Compound	Space group	Theory	Result	experimental value
Hf2NbC3	P-3m1	r²SCAN	density 11.17 g/cm³; E_compound − E_competing phases 0 meV/atom; cohesion energy 7.98 eV atom⁻¹; N(E_F) 0.25 per eV per atom	-
MnPdSb6	C2/m	r²SCAN	density 6.89 g/cm³; E_compound − E_competing phases 22 meV/atom; cohesion energy 2.99 eV atom⁻¹; N(E_F) 0.43 per eV per atom	-
LiMg3Hg	Cmcm	r²SCAN	density 4.72 g/cm³; E_compound − E_competing phases 22 meV/atom; cohesion energy 1.64 eV atom⁻¹; N(E_F) 0.22 per eV per atom	-
Sc2In4O9	P-3c1	r²SCAN+rVV10	density 6.23 g/cm³; E_compound − E_competing phases 37 meV/atom; cohesion energy 5.52 eV atom⁻¹	-
BaBe13	Fm-3c	GGA-PBEsol	density 2.89 g/cm³; E_compound − E_competing phases 25 meV/atom; N(E_F) 0.13 per eV per atom	-
Ba2TiSnO6	Fm-3m	r²SCAN	density 6.65 g/cm³; E_compound − E_competing phases -2 meV/atom; cohesion energy 5.84 eV atom⁻¹	-
Cd2SiS4	I-4	r²SCAN+rVV10	density 3.99 g/cm³; E_compound − E_competing phases 19 meV/atom; cohesion energy 3.60 eV atom⁻¹	-
Ti2Ni2Sn	P4_2/mnm	r²SCAN+rVV10	density 7.58 g/cm³; E_compound − E_competing phases 1 meV/atom; cohesion energy 5.14 eV atom⁻¹; N(E_F) 0.46 per eV per atom	-
Y5SeS4	I4/m	r²SCAN	density 5.00 g/cm³; E_compound − E_competing phases 14 meV/atom; cohesion energy 5.69 eV atom⁻¹; N(E_F) 0.46 per eV per atom	-
orthorhombic BeSiN2	Pna21	r²SCAN	density 3.24 g/cm³; E_compound − E_competing phases -143 meV/atom; cohesion energy 5.91 eV atom⁻¹	density = 3.24 g/cm³ (298 K, X-ray)
Sc4TiN5	I4/m	GGA-PBEsol	density 4.63 g/cm³; E_compound − E_competing phases 7 meV/atom; N(E_F) 0.17 per eV per atom	-
AgHg2AlS4	I-42m	r²SCAN	density 5.86 g/cm³; E_compound − E_competing phases 22 meV/atom; cohesion energy 2.96 eV atom⁻¹	-
MnWO4	P2/c	r²SCAN+U	density 7.22 g/cm³; E_compound − E_competing phases -96 meV/atom	density = 7.1 g/cm³ (huebnerite)
BaAu3Zn2	P6/mmm	r²SCAN	density 11.23 g/cm³; E_compound − E_competing phases 76 meV/atom; cohesion energy 3.04 eV atom⁻¹; N(E_F) 0.39 per eV per atom	-
YHfSn	P4/nmm	r²SCAN	density 8.28 g/cm³; E_compound − E_competing phases 17 meV/atom; cohesion energy 5.21 eV atom⁻¹; N(E_F) 0.57 per eV per atom	-
In4Sb3P	P-43m	r²SCAN+rVV10	density 5.52 g/cm³; E_compound − E_competing phases 34 meV/atom; cohesion energy 3.02 eV atom⁻¹	-
MnPtF6	R-3	r²SCAN	density 5.69 g/cm³; E_compound − E_competing phases -10 meV/atom; cohesion energy 3.88 eV atom⁻¹	density = 5.64 g/cm³ (LiSbF6 type, powder)
Mg3Pd4Au	Pmmm	r²SCAN	density 9.16 g/cm³; E_compound − E_competing phases 1 meV/atom; cohesion energy 3.76 eV atom⁻¹; N(E_F) 0.21 per eV per atom	-
Sr2TeCl2	P-3m1	r²SCAN+rVV10	density 3.93 g/cm³; E_compound − E_competing phases 16 meV/atom; cohesion energy 4.36 eV atom⁻¹	-
SrAs	P-62m	r²SCAN+rVV10	density 4.42 g/cm³; E_compound − E_competing phases -23 meV/atom; cohesion energy 3.80 eV atom⁻¹	-
LiBa2Ag3Bi4	P-4m2	r²SCAN	density 8.17 g/cm³; E_compound − E_competing phases -5 meV/atom; cohesion energy 2.91 eV atom⁻¹; N(E_F) 0.31 per eV per atom	-
perovskite ScVO3	-	r²SCAN	density 4.66 g/cm³; E_compound − E_competing phases 40 meV/atom; cohesion energy 6.66 eV atom⁻¹	-
Rh7B3	P6_3mc	r²SCAN	density 10.77 g/cm³; E_compound − E_competing phases 18 meV/atom; cohesion energy 5.91 eV atom⁻¹; N(E_F) 0.96 per eV per atom	density = 10.823 g/cm³ (X-ray)
AgSbSe2	R-3m	r²SCAN+rVV10	density 6.87 g/cm³; E_compound − E_competing phases 11 meV/atom; cohesion energy 3.06 eV atom⁻¹; N(E_F) 0.01 per eV per atom	density = 6.6 g/cm³ (rhombohedral)
MnFeB2	Amm2	r²SCAN	density 6.62 g/cm³; E_compound − E_competing phases -13 meV/atom; cohesion energy 5.44 eV atom⁻¹; N(E_F) 0.35 per eV per atom	-
CrB-type HfAl	-	GGA-PBEsol	density 9.22 g/cm³; E_compound − E_competing phases 18 meV/atom; N(E_F) 0.55 per eV per atom	density = 8.97 g/cm³ (Bf type, powder, directly measured density)
VWMnB4	Imm2	r²SCAN	density 9.02 g/cm³; E_compound − E_competing phases 85 meV/atom; cohesion energy 6.31 eV atom⁻¹; N(E_F) 0.32 per eV per atom	-
low cordierite Mg2Al4Si5O18	-	r²SCAN	density 2.50 g/cm³; E_compound − E_competing phases 0 meV/atom; cohesion energy 6.32 eV atom⁻¹	density = 2.508 g/cm³ (low cordierite, 298 K, X-ray diffraction)
Sc3Bi2Te	I4/mmm	r²SCAN	density 7.09 g/cm³; E_compound − E_competing phases 26 meV/atom; cohesion energy 4.15 eV atom⁻¹; N(E_F) 0.38 per eV per atom	-
GeS	Cmc2_1	r²SCAN+rVV10	density 4.06 g/cm³; E_compound − E_competing phases 29 meV/atom; cohesion energy 3.84 eV atom⁻¹	GeS (Pnma): cohesive energy = 715 kJ/mol (heats of formation); GeS (amorphous): density = 3.31 g/cm³ (freshly precipitated powder)
CaCuAs	P6_3/mmc	r²SCAN	density 4.99 g/cm³; E_compound − E_competing phases -92 meV/atom; cohesion energy 3.90 eV atom⁻¹	-
Ca2Rh3Bi5	Cmc21	r²SCAN+rVV10	density 10.11 g/cm³; E_compound − E_competing phases 48 meV/atom; cohesion energy 3.91 eV atom⁻¹; N(E_F) 0.66 per eV per atom	-